r2SCAN meta-GGA run on NaCuAlF6 (P4mm) finished: E_f = -2.96 eV/atom
r2SCAN meta-GGA run on W3P2 (P-4m2) finished: E_f = -0.11 eV/atom
r2SCAN+U run on LiNiSi2O6 (C2/c) finished: E_f = -2.43 eV/atom
r2SCAN meta-GGA run on hexagonal Ti3Sn finished: E_f = -0.32 eV/atom